Simulation summary

Sr2Ba3 (R-3m, No. 166) by r2SCAN => 5d-projected local density of states at the Fermi level per eV per barium atom 1.20, 4d-projected local density of states at the Fermi level per eV per strontium atom 0.62
L12 AlHf3 by r2SCAN => 5d-projected local density of states at the Fermi level per eV per hafnium atom 0.87, 3p-projected local density of states at the Fermi level per eV per aluminum atom 0.23
Sr2CaCu2 (P4/mbm) by r2SCAN => 4d-projected local density of states at the Fermi level per eV per strontium atom 0.61, 3d-projected local density of states at the Fermi level per eV per calcium atom 0.63, 3d-projected local density of states at the Fermi level per eV per copper atom 0.052
BiGa3Pd4La2 (P-4m2, No. 115) by r2SCAN => 6p-projected local density of states at the Fermi level per eV per bismuth atom 0.33
Ru4Mn3V (Pmmm, No. 47) by r2SCAN => 3d-projected local density of states at the Fermi level per eV per vanadium atom 0.50, 3d-projected local density of states at the Fermi level per eV per manganese atom 0.27, 4d-projected local density of states at the Fermi level per eV per ruthenium atom 0.54
Zn2Mg6Y (P4/mmm, No. 123) by r2SCAN => 4d-projected local density of states at the Fermi level per eV per yttrium atom 1.67, 3d-projected local density of states at the Fermi level per eV per zinc atom 0.009
ZnIrNi2B (P4/mmm, No. 123) by r2SCAN => 3d-projected local density of states at the Fermi level per eV per nickel atom 0.20, 5d-projected local density of states at the Fermi level per eV per iridium atom 0.17, 3d-projected local density of states at the Fermi level per eV per zinc atom 0.001, 2p-projected local density of states at the Fermi level per eV per boron atom 0.019
Ru3CoZr4 (P4/mmm, No. 123) by r2SCAN => 4d-projected local density of states at the Fermi level per eV per zirconium atom 0.40, 3d-projected local density of states at the Fermi level per eV per cobalt atom 0.24, 4d-projected local density of states at the Fermi level per eV per ruthenium atom 0.20
Al2Ag3Sr (Pnma, No. 62) by r2SCAN => 4d-projected local density of states at the Fermi level per eV per strontium atom 0.67, 4d-projected local density of states at the Fermi level per eV per silver atom 0.056, 3p-projected local density of states at the Fermi level per eV per aluminum atom 0.50
Bi3Y6SbSe2 (C2/m, No. 12) by r2SCAN+rVV10 => 4d-projected local density of states at the Fermi level per eV per yttrium atom 0.51, 6s-projected local density of states at the Fermi level per eV per bismuth atom 0.003, 6p-projected local density of states at the Fermi level per eV per bismuth atom 0.10, 5s-projected local density of states at the Fermi level per eV per antimony atom 0.005, 5p-projected local density of states at the Fermi level per eV per antimony atom 0.085, 4p-projected local density of states at the Fermi level per eV per selenium atom 0.050
Sn4Ni15Mg (P4/mmm, No. 123) by r2SCAN => 3d-projected local density of states at the Fermi level per eV per nickel atom 0.69, 5s-projected local density of states at the Fermi level per eV per tin atom 0.043, 5p-projected local density of states at the Fermi level per eV per tin atom 0.13
AgAu6Zn3 (P21/m) by r2SCAN => 4d-projected local density of states at the Fermi level per eV per silver atom 0.043, 5d-projected local density of states at the Fermi level per eV per gold atom 0.072, 3d-projected local density of states at the Fermi level per eV per zinc atom 0.006
Cu4ScY2Si4 (Immm, No. 71) by r2SCAN => 4d-projected local density of states at the Fermi level per eV per yttrium atom 0.26, 3d-projected local density of states at the Fermi level per eV per scandium atom 0.47, 3d-projected local density of states at the Fermi level per eV per copper atom 0.077, 3p-projected local density of states at the Fermi level per eV per silicon atom 0.16
Be5Ir (F-43m, No. 216) by r2SCAN => 5d-projected local density of states at the Fermi level per eV per iridium atom 0.57
RuYLa2Ca (P4/mmm, No. 123) by r2SCAN => 3d-projected local density of states at the Fermi level per eV per calcium atom 0.52, 5d-projected local density of states at the Fermi level per eV per lanthanum atom 1.11, 4f-projected local density of states at the Fermi level per eV per lanthanum atom 0.10, 4d-projected local density of states at the Fermi level per eV per yttrium atom 0.89, 4d-projected local density of states at the Fermi level per eV per ruthenium atom 0.19
La5Cu4AuAl15 (I4mm) by r2SCAN => 5d-projected local density of states at the Fermi level per eV per lanthanum atom 0.48, 4f-projected local density of states at the Fermi level per eV per lanthanum atom 0.056, 3d-projected local density of states at the Fermi level per eV per copper atom 0.057, 5d-projected local density of states at the Fermi level per eV per gold atom 0.055, 3p-projected local density of states at the Fermi level per eV per aluminum atom 0.19
Ga5Ag6Ca3 (Pmmn, No. 59) by r2SCAN => 3d-projected local density of states at the Fermi level per eV per calcium atom 0.33, 4d-projected local density of states at the Fermi level per eV per silver atom 0.063, 4s-projected local density of states at the Fermi level per eV per gallium atom 0.048, 4p-projected local density of states at the Fermi level per eV per gallium atom 0.56
NpPtPH (P3m1) by r2SCAN => 6d-projected local density of states at the Fermi level per eV per neptunium atom 0.24, 5f-projected local density of states at the Fermi level per eV per neptunium atom 0.48, 5d-projected local density of states at the Fermi level per eV per platinum atom 0.19, 3p-projected local density of states at the Fermi level per eV per phosphorus atom 0.15, 1s-projected local density of states at the Fermi level per eV per hydrogen atom 0.049
MgZrPd4Zn2 (P4/mmm) by r2SCAN => 4d-projected local density of states at the Fermi level per eV per zirconium atom 1.10, 4d-projected local density of states at the Fermi level per eV per palladium atom 0.19, 3d-projected local density of states at the Fermi level per eV per zinc atom 0.007
Rh13Cr3 (Amm2, No. 38) by r2SCAN => 3d-projected local density of states at the Fermi level per eV per chromium atom 0.67, 4d-projected local density of states at the Fermi level per eV per rhodium atom 0.93
CuPtLaCa (F-43m, No. 216) by r2SCAN => 3d-projected local density of states at the Fermi level per eV per calcium atom 0.32, 5d-projected local density of states at the Fermi level per eV per lanthanum atom 1.19, 4f-projected local density of states at the Fermi level per eV per lanthanum atom 0.086, 5d-projected local density of states at the Fermi level per eV per platinum atom 0.18, 3d-projected local density of states at the Fermi level per eV per copper atom 0.10
Pt3Pd2Sr (P6/mmm, No. 191) by r2SCAN => 4d-projected local density of states at the Fermi level per eV per strontium atom 0.11, 4d-projected local density of states at the Fermi level per eV per palladium atom 0.53, 5d-projected local density of states at the Fermi level per eV per platinum atom 0.66
Sr6P2NS (P21/c, No. 14) by r2SCAN+rVV10 => 4d-projected local density of states at the Fermi level per eV per strontium atom 0.25, 3p-projected local density of states at the Fermi level per eV per phosphorus atom 0.070, 2p-projected local density of states at the Fermi level per eV per nitrogen atom 0.035, 3p-projected local density of states at the Fermi level per eV per sulfur atom 0.039
Mg2Pd4Pt2B (I4/mmm) by r2SCAN => 4d-projected local density of states at the Fermi level per eV per palladium atom 0.29, 5d-projected local density of states at the Fermi level per eV per platinum atom 0.44, 2p-projected local density of states at the Fermi level per eV per boron atom 0.20
Ir5RhV2 (Amm2, No. 38) by r2SCAN => 3d-projected local density of states at the Fermi level per eV per vanadium atom 0.29, 4d-projected local density of states at the Fermi level per eV per rhodium atom 0.37, 5d-projected local density of states at the Fermi level per eV per iridium atom 0.35
Co4Y3Si4 (I-43m, No. 217) by r2SCAN => 4d-projected local density of states at the Fermi level per eV per yttrium atom 0.42, 3d-projected local density of states at the Fermi level per eV per cobalt atom 0.47, 3p-projected local density of states at the Fermi level per eV per silicon atom 0.20
In3PtPu3Ge2 (P-62m, No. 189) by r2SCAN => 6d-projected local density of states at the Fermi level per eV per plutonium atom 0.23, 5f-projected local density of states at the Fermi level per eV per plutonium atom 1.89, 5d-projected local density of states at the Fermi level per eV per platinum atom 0.083, 5s-projected local density of states at the Fermi level per eV per indium atom 0.019, 5p-projected local density of states at the Fermi level per eV per indium atom 0.095, 4s-projected local density of states at the Fermi level per eV per germanium atom 0.014
Pd2CaSb2 (P4/nmm, No. 129) by r2SCAN => 3d-projected local density of states at the Fermi level per eV per calcium atom 0.28, 4d-projected local density of states at the Fermi level per eV per palladium atom 0.28, 5s-projected local density of states at the Fermi level per eV per antimony atom 0.056, 5p-projected local density of states at the Fermi level per eV per antimony atom 0.47
MgScGe (P-62m, No. 189) by r2SCAN => 3d-projected local density of states at the Fermi level per eV per scandium atom 0.71, 4s-projected local density of states at the Fermi level per eV per germanium atom 0.006, 4p-projected local density of states at the Fermi level per eV per germanium atom 0.11
URb2Cs3O6 (C2/m, No. 12) by r2SCAN => 6d-projected local density of states at the Fermi level per eV per uranium atom 0.001, 5f-projected local density of states at the Fermi level per eV per uranium atom 0.23, 2p-projected local density of states at the Fermi level per eV per oxygen atom 0.39
Al2Mg15Sr2 (R-3m, No. 166) by r2SCAN => 4d-projected local density of states at the Fermi level per eV per strontium atom 0.78, 3p-projected local density of states at the Fermi level per eV per aluminum atom 0.34
PdFe4Ta (F-43m, No. 216) by r2SCAN => 5d-projected local density of states at the Fermi level per eV per tantalum atom 0.51, 3d-projected local density of states at the Fermi level per eV per iron atom 0.24, 4d-projected local density of states at the Fermi level per eV per palladium atom 0.11